DFT results

monoclinic SnSi7GeC [Cm] by mBEEF (remark: doubtful: it includes the strain energy of another functional's geometry) => formation energy referenced to the Cm phases of SnSi8C and SnGe8C -9.763 meV atom⁻¹